compound, functional, remark, result
ML WSi2N4/Cu(100), r2SCAN+rVV10, -, unrelaxed work of separation 0.495 J/m²; spacing 2.88 Å; work function of the contact 4.60 eV; change of vacuum level on adding the sheet -1.05 eV
ML antimonene/HfN(100), r2SCAN+rVV10 with HSE06 band edges, "this method failed a lab check: a barrier's change between two contacts, against spectra", electron barrier 0.632 eV; hole barrier 0.837 eV
tetragonal BaTiO3(100)/KNbO3(100), r2SCAN+rVV10 with HSE06 band edges, -, valence offset (film less substrate) 0.644 eV; conduction offset (film less substrate) 0.638 eV
Ir(111)/PtS2(0001), r2SCAN+rVV10, this method failed a lab check: work of separation, work of separation 1.68 J/m²
MgCl2(0001)/AgGaS2(110), r2SCAN+rVV10, -, work of separation 0.158 J/m²; shortest distance across 3.37 Å; interface dipole -0.0399 eV
ML Bi2Te3/Pt(100), r2SCAN+rVV10 with HSE06 band edges, "the sheet didn't stay whole; this method failed a lab check: a barrier's change between two contacts, against spectra", hole barrier 1.15 eV
Fm-3m KI(100) on I-42m Zr3GeO8(001), r2SCAN+rVV10 with HSE06 band edges, -, valence offset (film less substrate) 1.71 eV; conduction offset (film less substrate) 0.709 eV
Fm-3m LiF(100) on I41/amd TaBO4(110), r2SCAN+rVV10 with HSE06 band edges, -, valence offset (film less substrate) -1.98 eV; conduction offset (film less substrate) 4.58 eV